crystal & space group & case & method & mass density [g/cm³] & cohesive energy [eV/atom] & electronic density of states at the Fermi level N(E$_{F}$) [per eV per atom] \\
\hline
Zr3BiH5 & P4/nmm & no spin & r2SCAN+rVV10 & 7.35 & 4.15 & 0.183 \\